* Pb2Ge3C (Cm): HSE12s N(E) within ~0.2 eV of EF 0.080 states/eV per atom
* W2IrPt (Pmmm): r2SCAN+rVV10 N(E) within ~0.2 eV of EF 0.522 states/eV per atom, mean magnitude of the group velocity on the Fermi surface 5.063 10⁵ m/s
* Ti2Nb3CN4 (P-6m2): rev-vdW-DF2 N(E) within ~0.2 eV of EF 0.564 states/eV per atom
* AlNiP (P6_3/mmc): r²SCAN N(E) within ~0.2 eV of EF 0.422 states/eV per atom
* NbMo5PtAg (Pmm2): GGA-PBEsol N(E) within ~0.2 eV of EF 1.045 states/eV per atom, shear modulus (VRH average) 72.37 GPa, VRH Young's modulus 198.2 GPa, Poisson's ratio νH in the Hill approximation 0.369, polycrystalline longitudinal elastic wave velocity vl 5.472 km s⁻¹, polycrystalline transverse sound velocity 2.493 km s⁻¹
* Zr2HfN3 (Immm): SOGGA N(E) within ~0.2 eV of EF 0.312 states/eV per atom
* HfTi3P2 (I4mm): GGA-PBEsol N(E) within ~0.2 eV of EF 0.544 states/eV per atom, shear modulus (VRH average) 90.43 GPa, VRH Young's modulus 229.7 GPa, elastic constant C11 242.3 GPa, elastic constant C12 143.2 GPa, elastic constant C13 98.59 GPa
* CsCl-type AuMg, (001) plane strained biaxially by +0.75%: WC N(E) within ~0.2 eV of EF 0.280 states/eV per atom, mean magnitude of the group velocity on the Fermi surface 13.66 10⁵ m/s, strain energy 0.186 meV atom⁻¹, average in-plane stress (tensile positive) 0.442 GPa
* SrAg2PbGe (Imm2), on the lattice of SrAg2GaGe: optB88-vdW N(E) within ~0.2 eV of EF 0.310 states/eV per atom
* MnFe2ZnN (P4/mmm), (110) plane strained biaxially by -1%: r²SCAN N(E) within ~0.2 eV of EF 0.481 states/eV per atom, electron spin polarization in an energy window around EF -66.85 %, maximum atom-resolved spin moment 3.182 μ_B, strain energy 2.297 meV atom⁻¹, average in-plane stress (tensile positive) -3.171 GPa
* cubic perovskite SrFeO3 (Pm-3m), -1.5% biaxial strain in the (110) plane: GGA-PBEsol N(E) within ~0.2 eV of EF 0.222 states/eV per atom, electron spin polarization in an energy window around EF -31.28 %, maximum atom-resolved spin moment 2.689 μ_B, strain energy 5.855 meV atom⁻¹, average in-plane stress (tensile positive) -5.766 GPa; vs observed: unstrained SrFeO3 (cubic perovskite, Pm-3m): ordered moment = 2.7 μB (for Fe, spiral order, near-stoichiometric oxygen)
* AgPd2Sn (P4mm): HSE06 N(E) within ~0.2 eV of EF 0.355 states/eV per atom
* CuAg2Al (I4/mmm), at the lattice parameters of CuAg2In: TM N(E) within ~0.2 eV of EF 0.328 states/eV per atom, mean magnitude of the group velocity on the Fermi surface 10.59 10⁵ m/s
* Ba2CuZn (R3m): MS1 N(E) within ~0.2 eV of EF 0.840 states/eV per atom, mean magnitude of the group velocity on the Fermi surface 3.830 10⁵ m/s
* GeTe (Cmcm): r2SCAN+SOC N(E) within ~0.2 eV of EF 0.182 states/eV per atom, mean magnitude of the group velocity on the Fermi surface 5.326 10⁵ m/s
* Hf2MoN3 (Immm): HLE17 N(E) within ~0.2 eV of EF 0.406 states/eV per atom
* Ti3W5 (Cmmm): r²SCAN N(E) within ~0.2 eV of EF 1.204 states/eV per atom
* YScAu2Ge2 (P3m1), (0001) plane strained biaxially by -0.8%: r²SCAN (remark: doubtful: the average over energy may be far from the value at the Fermi level itself, and can even change the other way) N(E) within ~0.2 eV of EF 0.386 states/eV per atom
* Ni4CdSb (C2/m): r2SCAN+rVV10 N(E) within ~0.2 eV of EF 0.692 states/eV per atom
* Pd2InAl (P63/mmc): HSE06 N(E) within ~0.2 eV of EF 0.265 states/eV per atom
* BaIrRhC2 (I-4m2): LDA N(E) within ~0.2 eV of EF 0.205 states/eV per atom
* CsCl-type VRu: GGA-PBEsol N(E) within ~0.2 eV of EF 1.589 states/eV per atom, mean magnitude of the group velocity on the Fermi surface 3.050 10⁵ m/s
* CaCuAl (I4/mmm): r²SCAN N(E) within ~0.2 eV of EF 0.324 states/eV per atom, direction-averaged ωp 4.182 eV, Drude plasma frequency for light polarized in the basal plane 4.994 eV, intraband plasma frequency ωp (E ∥ c) 1.608 eV, direction-averaged resistivity scaling figure of merit (ρ0λ) 19.17 10⁻¹⁶ Ω m², (ρλ)_ab 13.43 10⁻¹⁶ Ω m²
* Nb6InBi (Pm-3): HSE06 N(E) within ~0.2 eV of EF 1.059 states/eV per atom
* MnCoP4 (P2/m), on the lattice of MnRuP4: AM05 N(E) within ~0.2 eV of EF 0.414 states/eV per atom, electron spin polarization in an energy window around EF -51.92 %, maximum atom-resolved spin moment 0.599 μ_B
* Ti2Ni (I4/mmm), (001) plane strained biaxially by +1.2%: r2SCAN+rVV10 N(E) within ~0.2 eV of EF 0.678 states/eV per atom, mean magnitude of the group velocity on the Fermi surface 3.816 10⁵ m/s, strain energy 2.592 meV atom⁻¹, average in-plane stress (tensile positive) 2.483 GPa
* PbVO2H (P4/mmm): r2SCAN+SOC (remark: not the ground state) N(E) within ~0.2 eV of EF 0.390 states/eV per atom, maximum atom-resolved spin moment 1.802 μ_B, maximum absolute local orbital moment 0.007 μ_B
* Sn3Si6C (Imm2), 4 GPa: HSE06 N(E) within ~0.2 eV of EF 0.087 states/eV per atom
* TaCuSi2 (P4/nmm): MS-B86bl N(E) within ~0.2 eV of EF 0.169 states/eV per atom
* VWTiRu (F-43m): r²SCAN N(E) within ~0.2 eV of EF 0.561 states/eV per atom, mean magnitude of the group velocity on the Fermi surface 4.645 10⁵ m/s, shear modulus (VRH average) 76.07 GPa, VRH Young's modulus 206.4 GPa, elastic constant C11 379.2 GPa, elastic constant C12 171.0 GPa
* CuSn2 (I4/mcm), at the lattice parameters of AgSn2: r²SCAN N(E) within ~0.2 eV of EF 0.423 states/eV per atom
* Hf2CoZnGe2 (P3m1): LDA N(E) within ~0.2 eV of EF 0.541 states/eV per atom